Simulation summary

Formula	Space group	System	Method	Remark	Result
Be2Si2As3P	Pm	-	RPBE	-	density of electronic states g(E) within roughly 0.4 eV on either side of the Fermi level 0.069 states/eV per atom
La2H5	I41/amd	neutral La vacancy, 28-atom cell	GGA-PBEsol	-	density of electronic states g(E) within roughly 0.4 eV on either side of the Fermi level 0.101 states/eV per atom
Zr<sub>6</sub>CN<sub>3</sub>	R3, rhombohedral	F substitutional on N (site 1 of 3), substituted fraction x = 1/9	r²SCAN	-	density of electronic states g(E) within roughly 0.4 eV on either side of the Fermi level 0.492 states/eV per atom
HfZrTi<sub>2</sub>N<sub>4</sub>	I-4m2, tetragonal	Mo substitutional on Ti (site 1 of 2), substituted fraction x = 1/8	WC	-	density of electronic states g(E) within roughly 0.4 eV on either side of the Fermi level 0.399 states/eV per atom
Ti<sub>3</sub>B<sub>2</sub>Si	P6<sub>3</sub>/mmc, hexagonal	N substitutional on B, x_N = 25%	LDA	-	density of electronic states g(E) within roughly 0.4 eV on either side of the Fermi level 0.484 states/eV per atom
hcp magnesium metal	-	substitutional Si, x_Si = 6.25%	LAK	-	density of electronic states g(E) within roughly 0.4 eV on either side of the Fermi level 0.340 states/eV per atom
La<sub>4</sub>Pb<sub>3</sub>	I-43d, cubic	-	SCAN	-	density of electronic states g(E) within roughly 0.4 eV on either side of the Fermi level 0.523 states/eV per atom
HfWC	P3m1	neutral C vacancy, 27-atom cell	r²SCAN	-	density of electronic states g(E) within roughly 0.4 eV on either side of the Fermi level 0.415 states/eV per atom
Ti<sub>4</sub>ZnSnN<sub>2</sub>	P-6m2, hexagonal	neutral interstitial Ti, cell size N<sub>atoms</sub> = 32	LDA	-	density of electronic states g(E) within roughly 0.4 eV on either side of the Fermi level 0.595 states/eV per atom
AgCuAs2Te2	Pmn2_1	Se_Te (next to 3 Ag and 1 As), substitution level 1/8	GGA-PBE	-	density of electronic states g(E) within roughly 0.4 eV on either side of the Fermi level 0.234 states/eV per atom
RhPt	P4/mmm, tetragonal	neutral B at an interstitial site, cell size N<sub>atoms</sub> = 32	GGA-PBE	-	density of electronic states g(E) within roughly 0.4 eV on either side of the Fermi level 1.569 states/eV per atom
PdSe2	Pa-3	-	revTPSS	-	density of electronic states g(E) within roughly 0.4 eV on either side of the Fermi level 0.571 states/eV per atom
Si<sub>5</sub>C<sub>4</sub>Ge	I-4m2, tetragonal	-	rev-vdW-DF2	-	density of electronic states g(E) within roughly 0.4 eV on either side of the Fermi level 0.151 states/eV per atom
TaTiN<sub>2</sub>	P4/mmm, tetragonal	-	LDA	-	density of electronic states g(E) within roughly 0.4 eV on either side of the Fermi level 0.432 states/eV per atom
C54 titanium disilicide	Fddd, orthorhombic	vanadium substitutional on Ti, x_V = 8.33%	GGA-PBEsol	-	density of electronic states g(E) within roughly 0.4 eV on either side of the Fermi level 0.348 states/eV per atom
Mg<sub>6</sub>CrZnO<sub>8</sub>	P4/mmm, tetragonal	N substitutional on O (next to 4 Mg and 2 Zn), substituted fraction x = 1/16	LDA	-	density of electronic states g(E) within roughly 0.4 eV on either side of the Fermi level 0.047 states/eV per atom; DOS spin polarization near E<sub>F</sub> 77.88 %; net spin magnetization integrated over the cell 7.001 μ_B; maximum local spin moment 3.170 μ_B
α-nickel monosulfide(11-20) surface	P6<sub>3</sub>/mmc, hexagonal	8.5-Å-thick slab	LDA	-	density of electronic states g(E) within roughly 0.4 eV on either side of the Fermi level 0.744 states/eV per atom
Ta<sub>2</sub>SSe<sub>3</sub>	P3m1, trigonal	As substitutional on Se (site 3 of 3), substituted fraction x = 1/12	r²SCAN	doubtful	density of electronic states g(E) within roughly 0.4 eV on either side of the Fermi level 0.597 states/eV per atom
ZrTiN<sub>2</sub>	R-3m, rhombohedral	-	optB88-vdW	-	density of electronic states g(E) within roughly 0.4 eV on either side of the Fermi level 0.363 states/eV per atom
BaAlSi	P-6m2, hexagonal	Ca substitutional on Ba, substituted fraction x = 1/8	r²SCAN	-	density of electronic states g(E) within roughly 0.4 eV on either side of the Fermi level 0.446 states/eV per atom
BeTiNi<sub>2</sub>	P4/mmm, tetragonal	W substitutional on Ti, x_W = 12.5%	revPBE	-	density of electronic states g(E) within roughly 0.4 eV on either side of the Fermi level 0.630 states/eV per atom
WMoN2	P3m1	-	GGA-PBEsol	-	density of electronic states g(E) within roughly 0.4 eV on either side of the Fermi level 0.391 states/eV per atom
Ti2FeCo2Ga	Cmcm	-	LDA	-	density of electronic states g(E) within roughly 0.4 eV on either side of the Fermi level 1.225 states/eV per atom; DOS spin polarization near E<sub>F</sub> -18.05 %; maximum local spin moment 1.496 μ_B
YCI	-	Br substitutional on I in a sheet, substituted fraction x = 1/8	AM05	-	density of electronic states g(E) within roughly 0.4 eV on either side of the Fermi level 0.233 states/eV per atom
Ti<sub>8</sub>Si<sub>7</sub>Ge	C2/m, monoclinic	-	GGA-PBEsol	-	density of electronic states g(E) within roughly 0.4 eV on either side of the Fermi level 0.598 states/eV per atom
Rh2As	Fm-3m	Sb substituting for As, 1 in 8	r2SCAN+rVV10	-	density of electronic states g(E) within roughly 0.4 eV on either side of the Fermi level 0.378 states/eV per atom
InP<sub>3</sub> (indium triphosphide)	R-3m, rhombohedral	neutral In vacancy, cell size N<sub>atoms</sub> = 32	GGA-PBE	-	density of electronic states g(E) within roughly 0.4 eV on either side of the Fermi level 0.301 states/eV per atom
TaWSi<sub>4</sub>	C2/m, monoclinic	neutral Si antisite on the W site, cell size N<sub>atoms</sub> = 36	r²SCAN	-	density of electronic states g(E) within roughly 0.4 eV on either side of the Fermi level 0.211 states/eV per atom
HfZr2TiN4	P4/mmm	W substituting for Zr, 25% W	LDA (VWN)	-	density of electronic states g(E) within roughly 0.4 eV on either side of the Fermi level 0.370 states/eV per atom
VPtSi	F-43m, cubic	Al substitutional on Si, x_Al = 12.5%	GGA-PBEsol	-	density of electronic states g(E) within roughly 0.4 eV on either side of the Fermi level 0.778 states/eV per atom; DOS spin polarization near E<sub>F</sub> 79.98 %; net spin magnetization integrated over the cell 6.943 μ_B; maximum local spin moment 1.122 μ_B
W2As3	C2/m	-	TPSS	-	density of electronic states g(E) within roughly 0.4 eV on either side of the Fermi level 0.402 states/eV per atom
TiRuNiAl	P4mm, tetragonal	Sc substitutional on Ti, x_Sc = 25%	GGA-PBE	-	density of electronic states g(E) within roughly 0.4 eV on either side of the Fermi level 0.392 states/eV per atom